Calculated properties

Q: What does DFT-PBEsol give for tetragonal CoPd3 (space group No. 129) (on the lattice of CoNi3)?
A: The net magnetic moment is 0.43 μB per atom.
When unstrained CoPd3 (phase not stated) is measured, the saturation moment per atom is 0.85 μB (extrapolated to 0 K and infinite field, magnetic induction).

Q: What does DFT-r2SCAN give for trigonal Co8NiAg (space group No. 156) (+2% biaxial strain in the (11-20) plane)?
A: The net magnetic moment is 1.49 μB per atom.

Q: What does DFT-r2SCAN give for rhombohedral NaIn2TiCl6 (space group No. 148)?
A: The net magnetic moment is 0.10 μB per atom.

Q: What does DFT-HSE06 give for monoclinic CrWNi10 (space group No. 8) (remark: doubtful)?
A: The net magnetic moment is 0.86 μB per atom.